DFT results

1. GaIn5Sb6 (No. 21), +3% isotropic strain within the (010) plane: DFT-HSE06 calculated band gap 0.00 eV
2. CsMg4SbBi2 (P4/mmm): DFT (LDA) volume 30.7 Å³/atom